Calculated properties

Within r2SCAN+rVV10, the HfSSe/PtSeTe vdW heterojunction (remark: unreliable, as it has next to no gap) is found to have an interlayer adhesion energy of 14.5 meV/Å^2, a van der Waals gap of 3.63 Å and an interface dipole of 0.158 eV.
Within r2SCAN+rVV10, the MgCl2/Bi2Se3 vdW heterojunction is found to have an interlayer adhesion energy of 10.1 meV/Å^2, a van der Waals gap of 3.42 Å and an interface dipole of -0.0975 eV.
Within r2SCAN+rVV10, the TeO2/HfS2 vdW heterojunction is found to have an interlayer adhesion energy of 14.5 meV/Å^2, a van der Waals gap of 3.05 Å and an interface dipole of -0.0731 eV.
the GeI2/HgI2 vdW heterojunction was studied in r2SCAN+rVV10, where its interlayer adhesion energy equals 8.54 meV/Å^2, its van der Waals gap equals 3.75 Å and its interface dipole equals -0.0470 eV.
WSe2 on HfNBr was studied in r2SCAN+rVV10, where its interlayer adhesion energy equals 15.6 meV/Å^2, its van der Waals gap equals 3.57 Å and its interface dipole equals 0.0665 eV.
the BN/Cu2WS4 vdW heterojunction was studied in r2SCAN+rVV10, where its interlayer adhesion energy equals 13.4 meV/Å^2, its van der Waals gap equals 3.31 Å and its interface dipole equals -0.112 eV.
the MoS2/PtSe2 vdW heterojunction was studied in r2SCAN+rVV10, where its interlayer adhesion energy equals 16.0 meV/Å^2, its van der Waals gap equals 3.40 Å and its interface dipole equals 0.0261 eV.
Within r2SCAN+rVV10, PbI2 on MoSe2 is found to have an interlayer adhesion energy of 11.8 meV/Å^2, a van der Waals gap of 3.66 Å and an interface dipole of -0.0643 eV.
Within r2SCAN+rVV10, the GeH/MgAl2Se4 vdW heterojunction is found to have an interlayer adhesion energy of 7.92 meV/Å^2, a van der Waals gap of 2.78 Å and an interface dipole of 0.0308 eV.
Within r2SCAN+rVV10, PtSeTe on WSe2 is found to have an interlayer adhesion energy of 15.8 meV/Å^2, a van der Waals gap of 3.68 Å and an interface dipole of -0.0117 eV.
the CdBr2/MoTe2 vdW heterojunction was studied in r2SCAN+rVV10, where its interlayer adhesion energy equals 12.3 meV/Å^2, its van der Waals gap equals 3.74 Å and its interface dipole equals -0.0369 eV.
the MoTe2/MoSi2N4 vdW heterojunction was studied in r2SCAN+rVV10, where its interlayer adhesion energy equals 18.7 meV/Å^2, its van der Waals gap equals 3.61 Å and its interface dipole equals 0.147 eV.
PtSSe on GaSe was studied in r2SCAN+rVV10, where its interlayer adhesion energy equals 13.1 meV/Å^2, its van der Waals gap equals 3.57 Å and its interface dipole equals 0.0707 eV.
Within r2SCAN+rVV10, the In2Se3-tet/GeS vdW heterojunction is found to have an interlayer adhesion energy of 14.9 meV/Å^2, a van der Waals gap of 3.36 Å and an interface dipole of -0.0613 eV.
the W0.25Mo0.75Se2/WSTe vdW heterojunction was studied in r2SCAN+rVV10, where its interlayer adhesion energy equals 18.3 meV/Å^2, its van der Waals gap equals 3.73 Å and its interface dipole equals 0.136 eV.
Within r2SCAN+rVV10, GeH on SnSe2 (remark: unreliable, as it has next to no gap) is found to have an interlayer adhesion energy of 8.45 meV/Å^2, a van der Waals gap of 2.72 Å and an interface dipole of -0.327 eV.